amorphous SiO2 with 4.1 OH/nm², reaction [C5H9O2]* + Mo(CO)6 → [C5H9O2]Mo(CO)5* + CO at a full inhibitor layer of pivalic acid (bound by tBuCOOH + OH* → C5H9O2* + H2O; 2.8 per nm²), less one molecule per cell,, 1.45 nm² supercell by HSE06-D3(BJ)//r²SCAN+rVV10 (remark: not checked against measurements; an unconfirmed saddle; one patch of a glass that a learned potential made; the slab has a lower form) → ΔE‡ relative to the separated reactants 0.62 eV, activation energy from the adsorbed state 1.36 eV
bare Ru(0001), reaction Hf(NMe2)4 → C8H23HfN4* + H* (by C-H scission; Hf(NMe2)4 = tetrakis(dimethylamido)hafnium) at a full inhibitor layer of butanethiol (bound by BuSH → C4H9S* + ½ H2; 5.7 per nm²), less one molecule per cell,, 1.57 nm² cell by r²SCAN+rVV10 (remark: not checked against measurements; an unconfirmed saddle) → ΔE‡ relative to the separated reactants 1.55 eV, activation energy from the adsorbed state 2.22 eV, ΔE‡ shift of the TS level by the inhibitor (inhibited − uninhibited, best site on each) 5.13 eV
amorphous HfO2 with 6.7 OH per nm², reaction O-H* + Ta(NMe2)5 → O-Ta(NMe2)4* + HNMe2 (first ligand exchange), 1.19 nm² cell by ωB97M-V//r²SCAN+rVV10 (remark: r2SCAN+rVV10 missed its lab check on barriers; a barrierless path may exist; one patch of a glass that a learned potential made) → ΔETS with reactants at infinite separation as reference -1.16 eV, reverse reaction barrier relative to the adsorbed product state 0.76 eV, Ea,overall incl. desorption (largest energy increase from any state to a later one) 0.40 eV
bare W(110) slab, reaction Hf(MeCp)2Me(OMe) → Hf(MeCp)2(OMe)* + Me* (Hf(MeCp)2Me(OMe) = methoxo(methyl)bis(methylcyclopentadienyl)hafnium) at a full inhibitor layer of bis(dimethylamino)dimethylsilane (bound by SiMe2(NMe2)2 → SiC4H12N* + C2H6N*; 1.3 per nm²), 1.48 nm² supercell by r²SCAN+rVV10 (remark: not checked against measurements; an unconfirmed saddle; the inhibitors move aside, over an unknown barrier) → ΔE‡ relative to the separated reactants 1.37 eV, activation energy from the adsorbed state 2.16 eV, ΔE‡ shift of the TS level by the inhibitor (inhibited − uninhibited, best site on each) 4.45 eV
bare TiN(100), reaction Ru(tmm)(CO)3 → Ru(tmm)(CO)2* + CO* (Ru(tmm)(CO)3 = tricarbonyl(trimethylenemethane)ruthenium) at a full inhibitor layer of ethanethiol (bound by EtSH → C2H5S* + ½ H2; 5.0 per nm²), less one molecule per cell,, 1.78 nm² cell by r²SCAN+rVV10 (remark: not checked against measurements; a higher saddle may lie on the way; from a constrained structure, not a true saddle) → ΔE‡ relative to the separated reactants 1.30 eV, activation energy from the adsorbed state 2.36 eV, ΔE‡ shift of the TS level by the inhibitor (inhibited − uninhibited, best site on each) 2.07 eV
a-Si3N4 slab terminated by NH2 (4.3 nm⁻²) and NH (4.3 nm⁻²), reaction [C4H7O2]* + Mo(CO)6 → [C4H7O2]Mo(CO)5* + CO at a full inhibitor layer of butanoic acid (bound by nPrCOOH + NH2* → C4H7O2* + NH3; 4.3 per nm²), 1.16 nm² supercell by HSE06-D3(BJ)//r²SCAN+rVV10 (remark: not checked against measurements; its edge-sharing tetrahedra may be unusually reactive; one patch of a glass that a learned potential made; the slab has a lower form) → ΔE‡ relative to the separated reactants 0.89 eV, activation energy from the adsorbed state 1.42 eV, energy change of reaction from isolated reactants to adsorbed products 0.40 eV, reaction energy from the separated reactants to the separated products 0.42 eV
amorphous SiOₓ with x = 1.75 (modelled as Si40O70), reaction Si-O + HF → Si-F + H-O of one molecule with one Si-O bond, mean over 3 typical bonds by r²SCAN+rVV10 (remark: barely checked against measurements; the glass is a bond-switching model; probably about 0.2 eV too low, to judge by coupled cluster on molecules; at some sites the attacked bond doesn't fully break; at some sites a higher saddle may lie on the way) → ΔE‡ (relative to the separated gas molecule and glass) 0.99 eV, reaction barrier measured from the molecule's most stable state beside the bond 1.46 eV
amorphous Al2O3 with 7.2 OH/nm², reaction O-H* + WCl5 → O-WCl4* + HCl at a full inhibitor layer of (dimethylamino)trimethylsilane (bound by SiMe3(NMe2) + H* → SiC3H9* + C2H7N; 2.7 per nm²), 1.11 nm² supercell by r²SCAN+rVV10 (remark: not checked against measurements; from a constrained structure, not a true saddle; one patch of a glass that a learned potential made; the slab has a lower form) → ΔE‡ relative to the separated reactants 0.71 eV, activation energy from the adsorbed state 1.39 eV, ΔE‡ shift of the TS level by the inhibitor (inhibited − uninhibited, best site on each) 2.12 eV
hydroxylated m-ZrO2(-111) with 4.5 bridging OH/nm², reaction MoCl5 → MoCl4* + Cl* at a full inhibitor layer of acetic acid (bound by AcOH + OH* → C2H3O2* + H2O; 4.5 per nm²), less one molecule per cell,, 1.33 nm² supercell by r²SCAN+rVV10 (remark: not checked against measurements; a higher saddle may lie on the way; an unconfirmed saddle) → ΔE‡ relative to the separated reactants -0.34 eV, activation energy from the adsorbed state 0.65 eV, ΔE‡ shift of the TS level by the inhibitor (inhibited − uninhibited, best site on each) 2.60 eV
amorphous TiO2 with 4.1 OH/nm², reaction [C6H6N]* + Ru(tmm)(CO)3 → [C6H6N]Ru(tmm)(CO)2* + CO (Ru(tmm)(CO)3 = tricarbonyl(trimethylenemethane)ruthenium) at a full inhibitor layer of aniline (bound by aniline + OH* → C6H6N* + H2O; 2.7 per nm²), 1.46 nm² supercell by optB88-vdW//r²SCAN+rVV10 (remark: not checked against measurements; an unconfirmed saddle; one patch of a glass that a learned potential made) → ΔE‡ relative to the separated reactants 0.77 eV, activation energy from the adsorbed state 1.85 eV
bare Mo(110) slab, reaction Mo(cht)(CO)3 → Mo(cht)(CO)2* + CO* (Mo(cht)(CO)3 = tricarbonyl(cycloheptatriene)molybdenum) at a full inhibitor layer of (dimethylamino)trimethylsilane (bound by SiMe3(NMe2) → SiC5H14N* + ½ H2; 2.0 per nm²), less one molecule per cell,, 1.54 nm² supercell by rev-vdW-DF2//r²SCAN+rVV10 (remark: not checked against measurements; from a constrained structure, not a true saddle) → ΔE‡ relative to the separated reactants -5.22 eV, activation energy from the adsorbed state -0.04 eV, ΔE‡ shift of the TS level by the inhibitor (inhibited − uninhibited, best site on each) -0.28 eV
a-MoO3 surface (4.1 OH nm⁻²) representing the native oxide of molybdenum, reaction Hf(OiPr)4 → Hf(OiPr)3* + OiPr* (Hf(OiPr)4 = tetraisopropoxohafnium), 1.46 nm² supercell by optB88-vdW//r²SCAN+rVV10 (remark: r2SCAN+rVV10 missed its lab check on barriers; from a constrained structure, not a true saddle; one patch of a glass that a learned potential made) → ΔE‡ relative to the separated reactants -1.88 eV
wurtzite CoO(0001) with 5.7 bridging OH per nm² (a model of cobalt's native oxide), reaction O-H* + HfCl4 → O-HfCl3* + HCl at a full inhibitor layer of aniline (bound by aniline + OH* → C6H6N* + H2O; 3.6 per nm²), less one molecule per cell,, 1.40 nm² cell by optB88-vdW//r²SCAN+rVV10 (remark: not checked against measurements; from a constrained structure, not a true saddle; the true top may be higher; this method nearly closes the oxide's gap) → ΔE‡ relative to the separated reactants -1.79 eV, activation energy from the adsorbed state 0.85 eV, ΔE‡ shift of the TS level by the inhibitor (inhibited − uninhibited, best site on each) 0.48 eV
SiOₓ (amorphous, x = 1.5, cell formula Si44O66), reaction Si-O + H2O → Si-OH + H-O of one molecule with one Si-O bond, arithmetic mean across 3 typical bonds by r²SCAN on r²SCAN+rVV10 geometries (remark: barely checked against measurements; the glass is a bond-switching model; probably about 0.2 eV too low, to judge by coupled cluster on molecules; at some sites the attacked bond doesn't fully break; at some sites a higher saddle may lie on the way) → ΔE‡ (relative to the separated gas molecule and glass) 1.55 eV, reaction barrier measured from the molecule's most stable state beside the bond 1.73 eV
amorphous HfSiO4, reaction Si-O + H2 → Si-H + H-O of one molecule with one Si-O bond, mean over 3 typical bonds by r²SCAN on r²SCAN+rVV10 geometries (remark: barely checked against measurements; a learned potential made the glass; probably about 0.2 eV too low, to judge by coupled cluster on molecules; the search is unsure in glasses with a metal; at some sites the attacked bond doesn't fully break; at some sites a higher saddle may lie on the way) → ΔE‡ (relative to the separated gas molecule and glass) 2.69 eV, reaction barrier measured from the molecule's most stable state beside the bond 2.65 eV
amorphous InGaZnO4 with 6.9 OH/nm², reaction O-TaCl4* + H2O → O-TaCl3(OH)* + HCl (co-reactant's ligand exchange; following O-H* + TaCl5 → O-TaCl4* + HCl; the grafted Ta is bonded to one O and one OH of the surface), 1.16 nm² surface cell by rev-vdW-DF2//r²SCAN+rVV10 (remark: r2SCAN+rVV10 missed its lab check on barriers; a higher saddle may lie on the way; one patch of a glass that a learned potential made) → ΔETS with reactants at infinite separation as reference 0.15 eV, reverse activation energy from an intermediate 0.46 eV
fluorosilicate glass (SiOF) with 7 atomic percent fluorine (model composition Si36F8O68), reaction Si-F + NH3 → Si-NH2 + HF of one molecule with one Si-F bond, at one 1.58 Å bond picked for a low transition state, with the attacked Si bonded to F at 1.58, O at 1.60, O at 1.61 and O at 1.62 Å, and the leaving F to Si at 1.58 Å, the 2nd of 2 such by r²SCAN+rVV10 (remark: barely checked against measurements; the glass is a bond-switching model; other bonds change too; probably about 0.2 eV too low, to judge by coupled cluster on molecules; the highest of 2 saddles) → ΔE‡ (relative to the separated gas molecule and glass) 0.46 eV, reaction barrier measured from the molecule's most stable state beside the bond 0.99 eV
bare Cu(111), reaction Ru(EtCp)2 → C14H17Ru* + H* (by C-H scission; Ru(EtCp)2 = bis(ethylcyclopentadienyl)ruthenium) at a full inhibitor layer of pivalic acid (bound by tBuCOOH → C5H9O2* + ½ H2; 3.4 per nm²), less one molecule per cell,, 1.48 nm² cell by rev-vdW-DF2//r²SCAN+rVV10 (remark: not checked against measurements; the inhibitors move aside, over an unknown barrier) → ΔE‡ relative to the separated reactants 0.83 eV, activation energy from the adsorbed state 1.21 eV, ΔE‡ shift of the TS level by the inhibitor (inhibited − uninhibited, best site on each) 0.49 eV, energy change of reaction from isolated reactants to adsorbed products 0.13 eV
amorphous SiBCN with 8% H (modelled as Si28B24N54C8H10), reaction Si-N + H2O → Si-OH + H-N of one molecule with one Si-N bond, lowest found in a search over such bonds by r²SCAN+rVV10 (remark: barely checked against measurements; the glass is a bond-switching model; this glass's gap and easiest reactions may be those of defects; probably about 0.2 eV too low, to judge by coupled cluster on molecules; the molecule may have easier ways to react) → ΔE‡ (relative to the separated gas molecule and glass) -0.65 eV
bare C54-TiSi2(001), reaction [C4H7O]* + Ru(tmm)(CO)3 → [C4H7O]Ru(tmm)(CO)2* + CO (Ru(tmm)(CO)3 = tricarbonyl(trimethylenemethane)ruthenium) at a full inhibitor layer of butanal (bound by butanal → C4H7O* + H*; 3.8 per nm²), less one molecule per cell,, 1.57 nm² cell by rev-vdW-DF2//r²SCAN+rVV10 (remark: not checked against measurements; a spectator ligand has slipped on or left its metal; the slab has a lower form) → ΔE‡ relative to the separated reactants 1.05 eV, activation energy from the adsorbed state 1.65 eV, energy change of reaction from isolated reactants to adsorbed products 1.01 eV
amorphous silicon oxycarbide with 9% C and no H (modelled as Si42C10O64), reaction Si-C + H2 → Si-H + H-C of one molecule with one Si-C bond, at one 1.89 Å bond picked as typical, with the attacked Si bonded to 3 O and 1 C, and the leaving C to 4 Si at angles of 107°, 114° and 117° to the bond by r²SCAN+rVV10 (remark: barely checked against measurements; the glass is a bond-switching model; other bonds change too; probably about 0.2 eV too low, to judge by coupled cluster on molecules) → ΔE‡ (relative to the separated gas molecule and glass) 3.11 eV, reaction barrier measured from the molecule's most stable state beside the bond 3.24 eV
OSG (SiCOH) with one methyl group per Si atom (modeled as Si22C22O33H66), reaction Si-CH3 + HCl → Si-Cl + CH4 of one molecule with one Si-CH3 bond, one typical bond, r = 1.84 Å, θ(Si–C–X) = 110°/111°/112°, nearest neighbors of attacked Si: 3 O and 1 C, of leaving C: 3 H and 1 Si by r²SCAN on r²SCAN+rVV10 geometries (remark: barely checked against measurements; the glass is a bond-switching model; probably about 0.2 eV too low, to judge by coupled cluster on molecules) → ΔE‡ (relative to the separated gas molecule and glass) 1.88 eV, reaction barrier measured from the molecule's most stable state beside the bond 2.08 eV
amorphous organosilica (SiCOH) with a quarter of its siloxane linkages replaced by Si-CH2-Si (represented by Si32C16O48H32), reaction Si-C + HCl → Si-Cl + H-C of one molecule with one Si-C bond, arithmetic mean across 3 typical bonds by r²SCAN+rVV10 (remark: barely checked against measurements; the glass is a bond-switching model; probably about 0.2 eV too low, to judge by coupled cluster on molecules) → ΔE‡ (relative to the separated gas molecule and glass) 1.66 eV, reaction barrier measured from the molecule's most stable state beside the bond 1.94 eV
AlN(0001), with NH2 on three in four of the top Al atoms and NH3 on the rest, reaction N-H* + Ru(EtCp)2 → N-Ru(EtCp)* + EtCpH (Ru(EtCp)2 = bis(ethylcyclopentadienyl)ruthenium), 1.00 nm² cell by r²SCAN+rVV10 (remark: this method missed its lab check on barriers; a lower path may exist; the polar slab has an unscreened field) → ΔE‡ relative to the separated reactants 2.75 eV
amorphous SiOCN containing 11 atomic percent hydrogen (modeled as Si40O40N18C10H14), reaction Si-O + H2O → Si-OH + H-O of one molecule with one Si-O bond, single representative site, bond length 1.63 Å, bond angle 126° at the leaving O, nearest neighbors 2 O, 1 N and 1 C for the attacked Si and 2 Si for the leaving O by r²SCAN on r²SCAN+rVV10 geometries (remark: barely checked against measurements; the glass is a bond-switching model; probably about 0.2 eV too low, to judge by coupled cluster on molecules; the attacked bond doesn't fully break) → ΔE‡ (relative to the separated gas molecule and glass) 1.50 eV, reaction barrier measured from the molecule's most stable state beside the bond 2.09 eV